Simulation summary

DFT (r2SCAN) predicts that CoCuZnAl [Cmm2] has a lattice constant a of 4.142 Å, a unit-cell edge length b of 4.146 Å, a c-axis lattice parameter of 5.636 Å, a theoretical density of 7.373 g/cm3, a mean nearest-neighbour distance of 2.471 Å and a Co–neighbour distance averaged over the 8 closest atoms of 2.466 Å.

hybrid DFT (HSE06) gives CsKS [P4/nmm] a lattice constant a of 5.142 Å, a c-axis lattice parameter of 8.278 Å, a theoretical density of 3.097 g/cm3 and a mean nearest-neighbour distance of 3.250 Å.

rVV10 predicts that ordered TlI0.5Cl0.5 [Amm2] (+1% biaxial strain parallel to (001)) has a lattice constant a of 5.091 Å, a unit-cell edge length b of 4.585 Å, a c-axis lattice parameter of 12.46 Å, a theoretical density of 6.524 g/cm3, a mean nearest-neighbour distance of 3.154 Å and a distance from thallium to the closest atom in its first coordination shell of 2.993 Å.

r²SCAN+rVV10 predicts that PbAt2 [Cmc21] has a lattice constant a of 4.613 Å, a unit-cell edge length b of 7.974 Å, a c-axis lattice parameter of 14.54 Å, a theoretical density of 7.791 g/cm3, a mean nearest-neighbour distance of 3.312 Å and an At–neighbour distance averaged over the 3 closest atoms of 3.312 Å.

DFT (r2SCAN) gives ordered Ga0.4Al0.6P [R3m] (P = 2 GPa) a lattice constant a of 3.839 Å, a c-axis lattice parameter of 47.02 Å, a theoretical density of 3.115 g/cm3, a mean nearest-neighbour distance of 2.349 Å, a distance from gallium to the closest atom in its first coordination shell of 2.342 Å and a distance from Ga to its farthest first-shell neighbor of 2.351 Å.

DFT (r2SCAN) predicts that CdGa2SnAs4 [I-42m] has a lattice constant a of 5.877 Å, a c-axis lattice parameter of 11.78 Å, a theoretical density of 5.469 g/cm3 and a mean nearest-neighbour distance of 2.516 Å.

DFT (r2SCAN) gives AuSiAs [R3m] (ε_[11-20] = +1.5%, uniaxial) a lattice constant a of 3.654 Å, a c-axis lattice parameter of 17.65 Å, a theoretical density of 7.256 g/cm3, a mean nearest-neighbour distance of 2.333 Å, a distance from gold to the closest atom in its first coordination shell of 2.313 Å and a distance from Au to its farthest first-shell neighbor of 2.488 Å.

DFT (r2SCAN) gives FrLiHgS2 [I-4m2] a lattice constant a of 4.297 Å, a c-axis lattice parameter of 14.48 Å, a theoretical density of 6.143 g/cm3, a mean nearest-neighbour distance of 2.814 Å, a distance from mercury to the closest atom in its first coordination shell of 2.581 Å and a distance from Hg to its farthest first-shell neighbor of 2.581 Å.

HSE06+D3 predicts that Ca2AsPS6 [R3] has a lattice constant a of 6.567 Å, a c-axis lattice parameter of 20.15 Å, a theoretical density of 2.505 g/cm3, a mean nearest-neighbour distance of 2.238 Å, a distance from calcium to the closest atom in its first coordination shell of 2.829 Å and a distance from Ca to its farthest first-shell neighbor of 2.909 Å.

DFT (PBEsol) gives ordered Sn0.4Si0.2Ge0.4 [Cm] a lattice constant a of 21.93 Å, a unit-cell edge length b of 4.209 Å, a c-axis lattice parameter of 5.970 Å, a theoretical density of 5.138 g/cm3, a mean nearest-neighbour distance of 2.500 Å and an angle between the a and c axes of the conventional cell of 105.5 degrees.

hybrid DFT (HSE06) gives NaLiCdO2 [C2/m] (+0.75% biaxial strain parallel to (001)) a lattice constant a of 11.66 Å, a unit-cell edge length b of 3.419 Å, a c-axis lattice parameter of 6.673 Å, a theoretical density of 4.403 g/cm3, a mean nearest-neighbour distance of 2.057 Å and a distance from cadmium to the closest atom in its first coordination shell of 2.119 Å.

DFT (r2SCAN) predicts that TaMoGe2Si2 [C2/m] has a lattice constant a of 8.789 Å, a unit-cell edge length b of 3.294 Å, a c-axis lattice parameter of 6.592 Å, a theoretical density of 8.976 g/cm3, a mean nearest-neighbour distance of 2.685 Å and an angle between the a and c axes of the conventional cell of 112.0 degrees.

DFT (r2SCAN) gives Y2TeSeF2 [C2/m] (+1% biaxial strain in the (010) plane) a lattice constant a of 19.14 Å, a unit-cell edge length b of 4.071 Å, a c-axis lattice parameter of 7.178 Å, a theoretical density of 5.061 g/cm3, a mean nearest-neighbour distance of 2.638 Å and a distance from yttrium to the closest atom in its first coordination shell of 2.353 Å.

DFT (r2SCAN) gives Mg6IrRh2Cu3 [C2/m] a lattice constant a of 8.756 Å, a unit-cell edge length b of 6.191 Å, a c-axis lattice parameter of 6.846 Å, a theoretical density of 6.852 g/cm3, a mean nearest-neighbour distance of 2.673 Å and an angle between the a and c axes of the conventional cell of 106.4 degrees.

DFT (r2SCAN) gives RhPt2Al3 [P4/mmm] a lattice constant a of 2.927 Å, a c-axis lattice parameter of 9.815 Å, a theoretical density of 11.33 g/cm3, a mean nearest-neighbour distance of 2.624 Å and a Rh–neighbour distance averaged over the 14 closest atoms of 2.771 Å.

Experimentally, unstrained Mn3Ge (hexagonal DO19, P63/mmc) has a = 5.36, c = 4.32 Å. DFT (r2SCAN) predicts that hexagonal Mn3Ge (-2.4% biaxial strain parallel to (11-20)) has a lattice constant a of 5.367 Å, a c-axis lattice parameter of 4.279 Å, a theoretical density of 7.265 g/cm3, a mean nearest-neighbour distance of 2.635 Å, a distance from germanium to the closest atom in its first coordination shell of 2.632 Å and a distance from Ge to its farthest first-shell neighbor of 2.753 Å.

In the lab, Cs2GeF6 (Fm-3m) shows a = 9.01 Å (K2PtCl6 type (J1_1)) and a density of 4.1 g/cm³ (298 K). DFT (r2SCAN) gives Cs2GeF6 (cesium hexafluorogermanate) [Fm-3m] a lattice constant a of 8.957 Å, a theoretical density of 4.182 g/cm3 and a mean nearest-neighbour distance of 2.121 Å.

hybrid DFT (HSE06) predicts that LaInO3 (lanthanum indate) [P63/mmc] (-2.4% biaxial strain parallel to (0001)) has a lattice constant a of 3.731 Å, a c-axis lattice parameter of 12.68 Å, a theoretical density of 6.557 g/cm3, a mean nearest-neighbour distance of 2.172 Å, a distance from indium to the closest atom in its first coordination shell of 2.099 Å and a distance from In to its farthest first-shell neighbor of 2.154 Å.

DFT (r2SCAN) predicts that GaAl3N4 [P-43m] (at 5 GPa) has a lattice constant a of 4.367 Å, a theoretical density of 4.120 g/cm3, a mean nearest-neighbour distance of 1.884 Å, a distance from nitrogen to the closest atom in its first coordination shell of 1.877 Å, a distance from N to its farthest first-shell neighbor of 1.936 Å and a volumetric change of -2.260 %.

r²SCAN+D3(BJ) gives Sn2S2SeTe [P1] a lattice constant a of 3.829 Å, a unit-cell edge length b of 7.327 Å, a c-axis lattice parameter of 7.305 Å, a theoretical density of 5.349 g/cm3, a mean nearest-neighbour distance of 2.671 Å and a Sn–neighbour distance averaged over the 6 closest atoms of 2.704 Å.

DFT (r2SCAN) gives NaRb2TlF6 [R-3] (-1.5% biaxial strain parallel to (0001)) a lattice constant a of 6.136 Å, a c-axis lattice parameter of 15.41 Å, a theoretical density of 5.079 g/cm3, a mean nearest-neighbour distance of 2.329 Å, a distance from sodium to the closest atom in its first coordination shell of 2.221 Å and a distance from Na to its farthest first-shell neighbor of 2.221 Å.

DFT (r2SCAN) predicts that Hf2Sn [Cmmm] (-1% biaxial strain in the (100) plane) has a lattice constant a of 4.526 Å, a unit-cell edge length b of 14.02 Å, a c-axis lattice parameter of 4.033 Å, a theoretical density of 12.34 g/cm3, a mean nearest-neighbour distance of 3.005 Å and a distance from hafnium to the closest atom in its first coordination shell of 2.973 Å.

DFT (r2SCAN) predicts that ScO2 [P-1] (+3% uniaxial strain along [001]) has a lattice constant a of 3.452 Å, a unit-cell edge length b of 5.224 Å, a c-axis lattice parameter of 6.258 Å, a theoretical density of 3.852 g/cm3, a mean nearest-neighbour distance of 1.910 Å and a distance from scandium to the closest atom in its first coordination shell of 2.036 Å.

DFT (r2SCAN) predicts that La2OS2 [Ibam] has a lattice constant a of 6.511 Å, a unit-cell edge length b of 11.69 Å, a c-axis lattice parameter of 5.937 Å, a theoretical density of 5.260 g/cm3, a mean nearest-neighbour distance of 2.593 Å and a S–neighbour distance averaged over the 7 closest atoms of 3.065 Å.

DFT (r2SCAN) gives Mg2Cd3SeS4 [Cm] a lattice constant a of 13.72 Å, a unit-cell edge length b of 4.139 Å, a c-axis lattice parameter of 10.10 Å, a theoretical density of 3.948 g/cm3, a mean nearest-neighbour distance of 2.499 Å and an angle between the a and c axes of the conventional cell of 119.6 degrees.

DFT (r2SCAN) predicts that BaCu2GeS3Se [P1] (-2% biaxial strain parallel to (100)) has a lattice constant a of 6.173 Å, a unit-cell edge length b of 6.139 Å, a c-axis lattice parameter of 6.163 Å, a theoretical density of 4.726 g/cm3, a mean nearest-neighbour distance of 2.367 Å and a distance from sulfur to the closest atom in its first coordination shell of 2.215 Å.

hybrid DFT (HSE06) gives Na4RaP2 [R-3m] a lattice constant a of 4.910 Å, a c-axis lattice parameter of 26.31 Å, a theoretical density of 3.446 g/cm3, a mean nearest-neighbour distance of 2.974 Å, a distance from radium to the closest atom in its first coordination shell of 3.577 Å and a distance from Ra to its farthest first-shell neighbor of 3.695 Å.

r²SCAN+D3(BJ) predicts that InAl3Se4 [P63mc] (at 1.5 GPa) has a lattice constant a of 3.771 Å, a c-axis lattice parameter of 32.21 Å, a theoretical density of 4.283 g/cm3, a mean nearest-neighbour distance of 2.481 Å, a distance from aluminum to the closest atom in its first coordination shell of 2.443 Å and a distance from Al to its farthest first-shell neighbor of 2.639 Å.

Measurements on unstrained ZnTe (F-43m) find a density of 5.64 g/cm³ (300 K). Measurements on unstrained ZnTe (wurtzite, P63mc) find a = 4.31, c = 7.09 Å (298 K). DFT (r2SCAN) gives hexagonal zinc telluride [P63mc] (ε_[11-20] = -1.5%, uniaxial) a lattice constant a of 4.314 Å, a c-axis lattice parameter of 7.116 Å, a theoretical density of 5.646 g/cm3, a mean nearest-neighbour distance of 2.636 Å, a distance from zinc to the closest atom in its first coordination shell of 2.636 Å and a distance from Zn to its farthest first-shell neighbor of 2.649 Å.

DFT (r2SCAN) gives ZrTiMo2Si4 [Pm] a lattice constant a of 4.952 Å, a unit-cell edge length b of 4.009 Å, a c-axis lattice parameter of 6.091 Å, a theoretical density of 6.094 g/cm3, a mean nearest-neighbour distance of 2.540 Å and an angle between the a and c axes of the conventional cell of 92.68 degrees.

DFT (r2SCAN) gives Zr3NiCu2Al3 [P-62m] a lattice constant a of 6.520 Å, a c-axis lattice parameter of 3.973 Å, a theoretical density of 6.134 g/cm3 and a mean nearest-neighbour distance of 2.571 Å.

DFT (r2SCAN) predicts that Si6CSn2Ge3 [C2] (+0.8% biaxial strain parallel to (001)) has a lattice constant a of 12.24 Å, a unit-cell edge length b of 5.541 Å, a c-axis lattice parameter of 7.774 Å, a theoretical density of 4.212 g/cm3, a mean nearest-neighbour distance of 2.234 Å and a distance from germanium to the closest atom in its first coordination shell of 2.358 Å.